TASK predicts that cubic perovskite BaNbO3 (Pm-3m, cubic) has a reflectance at 589 nm of 77.95 %, a refractive index at 589 nm of 0.122, an extinction coefficient at 589 nm of 0.979, a refractive index at 193 nm of 2.366 and an extinction coefficient at 193 nm of 1.291.
HSE06+BSE predicts that tetragonal LiMg2NS (P4/mmm, tetragonal) has a reflectance at 589 nm of 20.49 % and a refractive index at 589 nm of 2.654.
TPSS gives rhombohedral SrNbO3 (R-3c, rhombohedral) a reflectance at 589 nm of 31.03 %, a refractive index at 589 nm of 0.354, an extinction coefficient at 589 nm of 0.469, a refractive index at 193 nm of 1.565 and an extinction coefficient at 193 nm of 1.018.
rSCAN gives orthorhombic B5N3Sb2 (Imm2, orthorhombic) a reflectance at 589 nm of 61.66 %, an extinction coefficient at 589 nm of 2.909, a refractive index at 193 nm of 1.797 and an extinction coefficient at 193 nm of 1.826.